When Cs2PtI2Cl4 (space group I4/mmm) is calculated with HSE06, on r²SCAN+rVV10's cells, the rate of change of the HSE06 band gap with pressure is -210.4 meV per GPa and the dE_g/d(ln V) (HSE06) is 4.42 eV.
We ran HSE06, on r²SCAN+rVV10's cells on K2Ba4S5 (space group P2/m) and found that its rate of change of the HSE06 band gap with pressure is -17.7 meV per GPa.
We ran HSE06, on r²SCAN's cells on cubic antiperovskite Rb3OBr and found that its rate of change of the HSE06 band gap with pressure is 58.3 meV per GPa and its dE_g/d(ln V) (HSE06) is -1.13 eV.
When K3SeF (space group Pm-3m) is calculated with HSE06, on r²SCAN's cells, the rate of change of the HSE06 band gap with pressure is 170.8 meV per GPa.
We ran HSE06, on r²SCAN's cells on K2ZnSi (space group Cmcm) and found that its rate of change of the HSE06 band gap with pressure is -37.3 meV per GPa.
We ran HSE06, on r²SCAN+rVV10's cells on Cs2NiPt2Se4 (space group Fmmm) and found that its rate of change of the HSE06 band gap with pressure is -56.2 meV per GPa.
When elpasolite Cs2AgSbCl6 is calculated with HSE06, on r²SCAN+rVV10's cells, the rate of change of the HSE06 band gap with pressure is -82.3 meV per GPa.
We ran HSE06, on r²SCAN's cells on NaSr4N2I3 (space group R3m) and found that its rate of change of the HSE06 band gap with pressure is 113.5 meV per GPa.
When NaAuF4 (space group I4/mcm) is calculated with HSE06, on r²SCAN's cells, the rate of change of the HSE06 band gap with pressure is -29.1 meV per GPa and the dE_g/d(ln V) (HSE06) is 1.14 eV.
We ran HSE06, on r²SCAN+rVV10's cells on Rb2Se (space group Pnma) and found that its rate of change of the HSE06 band gap with pressure is 199.6 meV per GPa.
We ran HSE06, on r²SCAN+rVV10's cells on CuGaI4 (space group I-4) and found that its rate of change of the HSE06 band gap with pressure is -202.1 meV per GPa.
We ran HSE06, on r²SCAN's cells on LiTlHfSe3 (space group Cmcm) and found that its rate of change of the HSE06 band gap with pressure is -101.0 meV per GPa.